## Ru(C2H5)Cp(CO)2* → Ru(C2H4)Cp(CO)2* + H* on Ru(10-15) precovered with 8.9 NH per nm², slab area 1.69 × 10⁻¹⁴ cm² per cell
RPBE//rev-vdW-DF2 results
energy of the transition state relative to the gas-phase reactant: 2.30 eV